Calculated properties

When a free-standing (100) film of 4 cation layers cut from tetragonal (P42/nmc) HfO2 (indexed on a 3.6 × 3.6 × 5.2 Å cell, bare) is calculated with r2SCAN+rVV10 (remark: this method missed its lab check; the film left that phase as it relaxed, and what it became depends on the search), the surface relaxation of the metal-layer spacing d_1,2 compared with the bulk crystal (first layer outermost, mean of both surfaces) is -37.6 % and the surface relaxation of the metal-layer spacing d_2,3 compared with the bulk crystal (first layer outermost, mean of both surfaces) is 45.8 %.

We ran harmonic transition-state theory on rev-vdW-DF2 on the decomposition of adsorbed Ta(NH3)Br3 to adsorbed Ta(NH3)Br2 and adsorbed Br on the nitrogen-terminated (10-11) face of ε-TaN (remark: this method missed its lab check on barriers) and found that its log10 of the forward rate constant in s⁻¹ at 200 °C is 11.3, its log10 of the forward rate constant in s⁻¹ at 300 °C is 11.6, its log10 of the forward rate constant in s⁻¹ at 400 °C is 11.8 and its log10 kb (s⁻¹ per site, unit coverages) at 300 °C is 6.7.

When an N atom (in C6H18N3Sn; bonded to 2 C and Sn; accepting an H bond from N; one of 3 alike) of the adsorbed product of the step N-H* + Sn(NMe2)4 → N-Sn(NMe2)3* + HNMe2 on β-Si3N4 (0001) with surface densities of 6.0 nm⁻² for NH2 and 6.0 nm⁻² for NH (at a coverage of 0.67/nm²) is calculated with HSE06 ΔSCF on r2SCAN+rVV10 geometries (remark: not checked against measurements; the product may have lower forms), the N 1s binding energy shift with respect to N bound to 2 C and one Sn in gas-phase TDMASn is -0.97 eV.

We ran r2SCAN+rVV10 on a slab model of the monoclinic HfO2 (-111) surface (P21/c, free-standing, 6 cation layers) (bare slab, 2 Lu_Hf + 1 V_O per 44 Å² cell, Lu in the topmost cation layer) (remark: not checked against measurements) and found that its solution energy (taking up bixbyite Lu2O3 and giving off monoclinic HfO2) is -0.197 eV per Lu and its doping-induced change in the vacuum level difference (dopant-side surface minus opposite surface) is -0.89 eV.